First-principles data

r²SCAN run on SrCaAg₂ (Pmma) finished: unscreened Drude plasma energy = 4.23 eV, smallest principal Drude plasma energy ħω_p = 3.70 eV, lowest plasmon excitation energy = 7.94 eV, plasmonic quality factor −ε1/ε2 at 633 nm = 0.92, solar absorptivity of the opaque material = 32 %, visible light transmittance of a 10 nm film = 45 %
r2SCAN+rVV10 run on BiPt₂Te₃ (P3̄m1) finished: unscreened Drude plasma energy = 4.61 eV, smallest principal Drude plasma energy ħω_p = 3.89 eV, lowest plasmon excitation energy = 18.37 eV, plasmonic quality factor −ε1/ε2 at 633 nm = 0.12, solar absorptivity of the opaque material = 36 %, visible light transmittance of a 10 nm film = 21 %
r²SCAN run on CrMnFeAs (F4̄3m) finished: unscreened Drude plasma energy = 1.78 eV, lowest plasmon excitation energy = 20.57 eV, solar absorptivity of the opaque material = 48 %, visible light transmittance of a 10 nm film = 19 %, average interband ε₂ between 800 and 2500 nm = 21
r²SCAN run on La₂RuCu (P2₁/m) finished: unscreened Drude plasma energy = 3.57 eV, smallest principal Drude plasma energy ħω_p = 2.89 eV, lowest plasmon excitation energy = 11.43 eV, solar absorptivity of the opaque material = 40 %, visible light transmittance of a 10 nm film = 16 %, spectral width of the indefinite-permittivity range = 0.00 eV
r²SCAN run on Tb₃CuAl₃Ge₂ (P6̄2m) finished: unscreened Drude plasma energy = 3.43 eV, smallest principal Drude plasma energy ħω_p = 2.95 eV, lowest plasmon excitation energy = 15.16 eV, solar absorptivity of the opaque material = 46 %, visible light transmittance of a 10 nm film = 20 %, spectral width of the indefinite-permittivity range = 0.00 eV
r²SCAN run on AgZnSb (C2/m) finished: unscreened Drude plasma energy = 2.05 eV, smallest principal Drude plasma energy ħω_p = 1.49 eV, lowest plasmon excitation energy = 12.10 eV, threshold photon energy ħω_ib for interband absorption = 0.30 eV, solar absorptivity of the opaque material = 51 %, visible light transmittance of a 10 nm film = 19 %
r²SCAN run on RuPt₇ (Fm3̄m) finished: unscreened Drude plasma energy = 4.85 eV, plasmonic quality factor −ε1/ε2 at 633 nm = 1.1, solar absorptivity of the opaque material = 19 %, visible light transmittance of a 10 nm film = 15 %, average interband ε₂ between 800 and 2500 nm = 101
r²SCAN run on ScRhAu (P6₃/mmc) finished: unscreened Drude plasma energy = 4.68 eV, smallest principal Drude plasma energy ħω_p = 4.40 eV, lowest plasmon excitation energy = 7.58 eV, solar absorptivity of the opaque material = 42 %, visible light transmittance of a 10 nm film = 18 %, spectral width of the indefinite-permittivity range = 0.23 eV